DFT results

According to GGA-PBE, anti-NiAs-type NbN has a D_calc of 8.124 g/cm^3, a mean nearest-neighbour distance of 2.240 Å, a lattice parameter a of 2.934 Å, a cell parameter along the c axis of 5.860 Å and a minimum pair distance r_min around Nb sites of 2.240 Å. Experiment gives it a = 2.968, c = 5.549 Å (δ', anti-NiAs type, 298 K). Experiment gives NbN (δ, cubic, B1 (rock-salt), Fm-3m) a density of 8.47 g/cm³ (calculated from X-ray lattice constants).
At the r2SCAN meta-GGA level, W2MoO9 (space group P-3m1, trigonal) (remark: doubtful) shows a CBM effective mass of 0.24 mₑ.
According to GGA-PBE, ordered Sn0.25Si0.75C (space group P-43m, cubic) (+1% biaxial strain in the (111) plane) has a CBM effective mass of 0.56 mₑ.
According to PET-MAD-S 1.6 (machine-learned potential), Sn2HgSeTe2 (space group P-3m1, trigonal) (-1.5% biaxial strain in the (0001) plane, other dimensions held) has a strain energy per atom of 4.401 meV per atom and a half-trace of the in-plane stress tensor (compression negative) of -1.639 GPa.